Simulation summary

crystal; space group; system; functional; remark; lattice thermal conductivity (LTC) with 1 × 10^17 defects/cm^3 at T = 300 K [W/(m·K)]; κL at 300 K with 1 × 10¹⁸ defects/cm³ [W/(m·K)]; lattice thermal conductivity at 300 K for a defect concentration of 1 × 10¹⁹ cm⁻³ [W/(m·K)]; lattice thermal conductivity at 300 K for a defect concentration of 1 × 10²⁰ cm⁻³ [W/(m·K)]
3C-SiC; F-43m; Zr on C's site, charge +2, Zr relaxed off the site, like an interstitial beside a vacancy, no free-carrier scattering; HSE06 (partly with r2SCAN force constants) + T-matrix and Boltzmann transport; "the same calculation in r2SCAN missed its lab check on dopants that give free carriers; the defect's scattering is probably a little low; may not be converged in the phonon mesh; from a small supercell, whose images affect the defect strongly"; 536; 496; 349; 159